When a surface W atom (bonded to 10 W, and to Si of the adsorbate; level with the adsorbate-free surface's top heavy atom) beside reacted SiF4 (split into F3Si (on W) and F (on W)) on clean (110) surface of tungsten (adsorbate coverage of 0.88 per nm²) is calculated with PBEsol ΔSCF on r2SCAN+rVV10 geometries (remark: its lab check passed, but had no case like this; other products may be lower), the Fermi-referenced W 4f7/2 XPS binding energy calibrated to a single measured peak is 30.89 eV and the W 4f7/2 BE shift from the substrate signal is -0.50 eV.